N_O near the a-HfO2/a-SiO2 interface, 0.7 Å into the amorphous HfO2 from interface 1, at a site bonded to 1 Hf + 1 Si | HSE (remark: one site in one model; this method missed its lab check) | transition level above valence band of amorphous HfO2 (+1/-1): 1.63 eV | transition level below conduction band of amorphous HfO2 (+1/-1): 3.92 eV | transition level above valence band of amorphous SiO2 (+1/-1): 2.46 eV | transition level below conduction band of amorphous SiO2 (+1/-1): 5.02 eV
zinc-blende GaAs in F-43m, C on As's site next to a vacancy of Ga, net spin 0 μB at charge 0 and 1 μB at charge -1, in a metastable form at charge -1 | HISS + one-dimensional multiphonon theory with HSE06 coupling (remark: the same atoms are lower as another defect; the pair isn't bound at some charges; such values missed their lab check badly, and real capture can be far faster) | direct multiphonon capture cross-section at 300 K (electron capture at charge 0): 4e-15 cm²
monoclinic gallium sesquioxide, defect pair of gallium-site beryllium and a vacancy on the oxygen sublattice, charge 0, spin 1/2, on the Ga site with 4 O at a mean 1.84 Å and the O site with 3 Ga at a mean 1.91 Å, about Cs symmetry, nucleus: Be with 3 O at 1.56 to 1.59 Å, part of the defect, 3.9 Å from the atom with the most spin | r2SCAN on HSE06 geometries (remark: this charge is never the stable one) | isotropic ⁹Be hyperfine coupling a: 0.09 MHz | axial ⁹Be hyperfine coupling b (A∥ = a + 2b): -0.27 MHz | quadrupole coupling eQVzz/h of ⁹Be: 2.00 MHz | net spin on the atom (in its Voronoi cell): 0.030 electrons
InAl3P4 in P-43m, Li on In's site, an ordered alloy, with the pure elements as reservoirs | rev-vdW-DF2 with HSE06 band edges (remark: not checked against measurements) | formation energy with Fermi level in mid gap: 0.82 eV | most stable charge with Fermi level in mid gap: -2 e
hafnium zirconate in Cmmm, zirconium-site rhenium | DD-RSH-CAM | highest stable charge: 3 e
a-InGaZnO4 (6.9 OH/nm²), band of the bend of OH bonded to Ga (the lower in wavenumber of 2 such; one mode per cell) at the reacting site before the step O-GaMe2* + H2O → O-GaMe(OH)* + CH4 (earlier: GaMe3 binds at O-H and loses Me as CH4), 1.2 nm² cell | r2SCAN+rVV10 (remark: not checked against measurements; one small patch, and a learned potential made the glass) | infrared intensity (per cell, field normal to the surface): 21 km/mol
amorphous In-Ga-Zn-O (In:Ga:Zn = 5:1:3), O atom (bonded to 2 In and 1 Ga at 1.87 to 2.13 Å), defect-free, quenched sample 5 | LAK on r2SCAN geometries (remark: such values missed their lab check; a learned potential made the glass) | quadrupole coupling C_Q of ¹⁷O: 4.42 MHz
SiH3N(CH3)2(ads) → SiH2N(CH3)2(ads) + H(ads) on Si-terminated CoSi2(111), CH2CHCH2-precovered at 6.3 nm⁻², 1.12 nm² cell | r2SCAN+rVV10//rev-vdW-DF2 (remark: the same calculation in rev-vdW-DF2 missed its lab check on clean surfaces' barriers; the surface itself rearranges; the search may have missed a lower arrangement of the layer; no saddle, and the path may rise further) | energy of the proposed path's top above the adsorbed reactant: 1.92 eV | energy of the proposed path's top relative to the gas-phase reactant: 1.52 eV
CuAl2 in I4/mcm, Re migration by the vacancy mechanism, on Al's site, paired with a vacancy of Al, rich limits set by the pure elements or spontaneous vacancies, ignoring other compounds | r²SCAN (remark: this method missed its lab check; diffusion in real samples may be far faster) | activation energy of diffusion with equilibrium vacancies (Cu-rich): 2.27 eV | activation energy of diffusion with equilibrium vacancies (Al-rich): 2.51 eV
Ir in place of one Ru atom 4.4 Å below the Ru(10-11) surface | BEEF-vdW on rescaled rev-vdW-DF2 geometries (remark: the same calculation in rev-vdW-DF2 missed its lab check on pure metals) | substitution energy (Ir taken from solid Ir, Ru returned to solid Ru): -0.21 eV
gas-phase reaction SiH2Cl2 + CH3SH → SiH2ClSCH3 + HCl | ωB97M-V//ωB97X-D3(BJ) | reaction enthalpy at 298 K: 32.3 kJ/mol | Gibbs energy of reaction at 100 °C and 1 bar: 36.1 kJ/mol | Gibbs energy of reaction at 200 °C and 1 bar: 37.3 kJ/mol | Gibbs energy of reaction at 300 °C and 1 bar: 38.4 kJ/mol | Gibbs energy of reaction at 400 °C and 1 bar: 39.5 kJ/mol
a bilayer of HfSSe (Se-Hf-S from the bottom) on HfSSe (S-Hf-Se from the bottom) in AbC AbC stacking, sites lettered from the bottom, anions in capitals | DFT-LDA (remark: not checked against measurements) | interlayer spacing between the facing atomic planes: 2.854 Å | interlayer shear mode of rigid layers: 19.3 cm-1 | interlayer breathing mode of rigid layers: 33.6 cm-1